- C2Nb4Si (Cmcm), Sb_Si center, 1-in-6 replacement: r²SCAN D(E) averaged from about 0.4 eV below to about 0.4 eV above EF 0.413 states/eV per atom
- HfN7Zr6 (C2/m), neutral V_N center (site 4 of 4), 28-site supercell: PBEsol D(E) averaged from about 0.4 eV below to about 0.4 eV above EF 0.328 states/eV per atom